Calculated properties

r²SCAN shifted to the HSE06 gap predicts that CuYS2 (P212121, no. 19) has a n∞ of 2.66, an ion-clamped dielectric constant of 7.09, a refractive index at 589 nm of 2.94, a long-wavelength birefringence of 0.154, a birefringence at 589 nm of 0.217 and a direct absorption onset at α = 1 μm⁻¹ of 2.52 eV.

r2SCAN predicts that TaPdGe (Pnma) has a CIE L* of 75, an a* (CIELAB colour) of 1, a b* of 1 and a CIELAB chroma C* of 1.

r2SCAN gives the Mössbauer hyperfine parameters of 119Sn in stannite-type copper zinc tin sulphide an isomer shift (IS) at the Sn site relative to CaSnO3 or SnO2 of 1.63 mm/s, a Sn quadrupole splitting of -0.12 mm/s, a Vzz at the Sn nucleus of 1.45 ×10²¹ V/m² and a Sn-site field-gradient asymmetry parameter of 0.00.

r2SCAN predicts that YSc5Al4 (P4/mmm) has a G-modulus of 40.5 GPa, a modulus of elasticity of 102 GPa, a transverse contraction ratio of 0.25, a crystal density of 3.31 g/cm3, a B of 69.1 GPa and a universal anisotropy of 3.6.